Simulation summary

With r2SCAN meta-GGA, we obtain for polar LiOsO3 an average Bader charge of Li of 0.90 e, an average Bader charge of Os of 2.38 e and an average Bader charge of O of -1.09 e.